r2SCAN predicts that an Ag-on-In substitution (site 1 of 4) in RhIn5 in Pmma (1 in 20) has a ΔE_sub of 0.38 eV.